Calculated properties

When LuNbO4 (P2/c, #13) is calculated with r2SCAN, the bulk modulus is 171 GPa.
When TiMo6 (Fmmm, #69) is calculated with EAM (force field), the bulk modulus is 230 GPa.
We ran r2SCAN on Nb11Ta (Cmmm) and found that its bulk modulus is 178 GPa.
We ran PET-OMat-S (machine-learned potential) on VCu3 (Pmmn, #59) and found that its bulk modulus is 148 GPa.
When MgZnSe2 (P-6m2, #187) is calculated with PBEsol, the bulk modulus is 57 GPa.
We ran MACE-MPA-0 (machine-learned potential) on Li4AlGa3O8 (P1, #1) and found that its bulk modulus is 87 GPa.
When CdHfN2 (I41/amd, #141) is calculated with r2SCAN, the bulk modulus is 193 GPa.
We ran PBEsol on MgMn3Te4 (P-43m, #215) (remark: not the ground state) and found that its bulk modulus is 42 GPa.
When MnAl2B2 (P4/mbm, #127) is calculated with r2SCAN, the bulk modulus is 173 GPa.
When Ni2Co7 (Immm, #71) is calculated with PET-OMat-S (machine-learned potential), the bulk modulus is 170 GPa.
We ran PET-OMat-S (machine-learned potential) on YWN3 (R3c, #161) and found that its bulk modulus is 170 GPa.
When Au6Sn5 (C2/c, #15) is calculated with PET-OMat-S (machine-learned potential), the bulk modulus is 71 GPa.
We ran MACE-MPA-0 (machine-learned potential) on Nb2V2C3 (C2/m, #12) and found that its bulk modulus is 248 GPa.
We ran PET-OMAD-S (machine-learned potential) on BaRu2GeP (I4mm, #107) and found that its bulk modulus is 75 GPa.
When Ag2InGaO4 (P-3m1, #164) is calculated with PBEsol, the bulk modulus is 135 GPa.
We ran PBEsol on Ni4Au3 (I4/mmm) (spins ferromagnetic) and found that its bulk modulus is 194 GPa.
When Be4RuGe (F-43m, #216) is calculated with r2SCAN, the bulk modulus is 172 GPa.
We ran GFN1-xTB (tight binding) on Be4ZnTe5 (I-4m2) and found that its bulk modulus is 80 GPa.
When ScCd2Zn (Fm-3m, #225) (on the lattice of ScAu2Zn) is calculated with PET-MAD-S 1.6 (machine-learned potential), the bulk modulus is 119 GPa.
When Be2Mg3SSe4 (I-4m2, #119) is calculated with PBEsol, the bulk modulus is 61 GPa.
When MoIrCo (P21/m, #11) is calculated with r2SCAN, the bulk modulus is 312 GPa.
When Fe7Pd (Pmmm, #47) is calculated with PBEsol, the bulk modulus is 182 GPa.
When Co8Ni (I4/mmm) is calculated with r2SCAN, the bulk modulus is 206 GPa.
We ran r2SCAN on Pt5PbGe (P4/mmm, #123) and found that its bulk modulus is 194 GPa.
When Al5PAs2Sb2 (I-4m2) is calculated with r2SCAN, the bulk modulus is 69 GPa.
We ran PET-OMAD-S (machine-learned potential) on PtZn (Pmmn, #59) and found that its bulk modulus is 180 GPa.
We ran PBEsol on Hg2NI (P63/mmc, #194) and found that its bulk modulus is 57 GPa.
When K2ZrF4Br2 (I4/mmm) is calculated with PBEsol, the bulk modulus is 17 GPa.
We ran r2SCAN+D3(BJ) on Ga7AlS8 (P3m1, #156) and found that its bulk modulus is 36 GPa.
When La2SbSe (Imma, #74) is calculated with PET-OMat-S (machine-learned potential), the bulk modulus is 59 GPa.
We ran PET-MAD-S 1.6 (machine-learned potential) on La4CuAg5 (Amm2, #38) and found that its bulk modulus is 56 GPa.
We ran r2SCAN on BaCaO2 (P4/mmm, #123) and found that its bulk modulus is 89 GPa.